Computed values

With HSE06+D3(BJ), we obtain for substitutional Hf on the Mo site in molybdenite (moly disulfide) (P63/mmc) (12.5% Hf substitution) a computed widest band gap in the vicinity of the Fermi level of 0.552 eV and a computed energy gap between occupied and unoccupied states of 0.000 eV.